Computed values

α-GaN, Mg–In complex (MgGa–InGa), charge 0, spin 1/2, about C1 symmetry, nucleus: Ga with 4 N at 1.92 to 1.95 Å, 5.05 Å from the atom with the most spin | r2SCAN on HSE06 geometries (remark: may not be the lowest state of this charge; the cell is far too small for this state; sensitive to the k-mesh; the isotropic part lacks core polarization; in a test radical the isotropic part was over 25% off the all-electron value) | isotropic ⁶⁹Ga hyperfine coupling a -26.4 MHz | axial ⁶⁹Ga hyperfine coupling b (A∥ = a + 2b) 1.41 MHz